Calculations on orthorhombic ordered Ta1.5Nb0.5W3Ti (space group Immm, no. 71) with r²SCAN yield a density ρ of 15.37 g/cm³, an average distance from each atom to its closest neighbor of 2.749 angstrom, an a of 4.578 angstrom, a unit cell dimension b of 9.017 angstrom, a lattice constant c of 9.603 angstrom and a ⟨d_NN⟩ (Ti site, 8-fold coordination) of 2.781 angstrom.
With r²SCAN, we obtain for PtCdAgZn (space group P4mm) a density ρ of 11.93 g/cm³, an average distance from each atom to its closest neighbor of 2.747 angstrom, an a of 2.954 angstrom, a lattice constant c of 7.670 angstrom and a ⟨d_NN⟩ (Cd site, 12-fold coordination) of 2.953 angstrom.
With r²SCAN, we obtain for monoclinic CaGaTaO5 (space group C2/c, no. 15) a density ρ of 5.939 g/cm³, an average distance from each atom to its closest neighbor of 1.927 angstrom, an a of 6.757 angstrom, a unit cell dimension b of 9.068 angstrom, a lattice constant c of 7.418 angstrom and an angle β between the conventional lattice vectors a and c of 114.2 degrees.
Calculations on monoclinic sodium metaborate (space group C2/c, no. 15) with HSE06+D3 yield a density ρ of 2.587 g/cm³, an average distance from each atom to its closest neighbor of 1.668 angstrom, an a of 6.214 angstrom, a unit cell dimension b of 8.172 angstrom, a lattice constant c of 3.985 angstrom and an angle β between the conventional lattice vectors a and c of 123.4 degrees. In experiments on NaBO2 (R-3c), the density is 2464 kg/m³ (298 K).
Calculations on rhombohedral Al2Ni3In (space group R-3m, no. 166) with r²SCAN yield a density ρ of 6.864 g/cm³, an average distance from each atom to its closest neighbor of 2.517 angstrom, an a of 4.866 angstrom, a lattice constant c of 12.20 angstrom and a ⟨d_NN⟩ (Al site, 16-fold coordination) of 2.915 angstrom.
Calculations on cubic PtAl7 (space group Fm-3m, no. 225) with r²SCAN yield a density ρ of 5.204 g/cm³, an average distance from each atom to its closest neighbor of 2.787 angstrom, an a of 7.884 angstrom and a ⟨d_NN⟩ (Pt site, 12-fold coordination) of 2.787 angstrom.
With r²SCAN, we obtain for orthorhombic Ti3VNiZn (space group Imm2, no. 44) a density ρ of 6.019 g/cm³, an average distance from each atom to its closest neighbor of 2.623 angstrom, an a of 4.198 angstrom, a unit cell dimension b of 4.201 angstrom, a lattice constant c of 19.94 angstrom and a mean nearest-neighbour (NN) distance of titanium for a coordination number of 12 of 2.789 angstrom.
With r²SCAN, we obtain for B1 zirconium nitride (under uniaxial strain of -2.4% in the [001] direction) a density ρ of 7.361 g/cm³, an average distance from each atom to its closest neighbor of 2.238 angstrom, a shortest Zr–neighbor distance in the first coordination shell of 2.238 angstrom, a largest Zr–ligand distance in the first coordination shell of 2.303 angstrom and an average Poisson strain of 0.431 %. Experiment gives unstrained ZrN (fcc, Fm-3m) a density of 7.32 g/cm³.